Formula, Space group, Case, Method, Remark, Apparent carrier concentration from the magnitude of the mean Hall coefficient at 295 K [×10²² cm⁻³], 295 K Hall mobility per nm of MFP [cm²/Vs]
AlB2-type ScB2, P6/mmm, r2SCAN structure, PBEsol + Boltzmann transport with a constant mean free path, the same calculation in r2SCAN missed its lab check, 66.5, 0.0957